First-principles data

compound	symmetry	system	method	remark	maximum zone-center phonon frequency (no LO-TO splitting) [cm⁻¹]
Ca₃ZnO₄	Cmmm	-0.8% uniaxial strain along [001]	PBEsol	without LO-TO splitting	516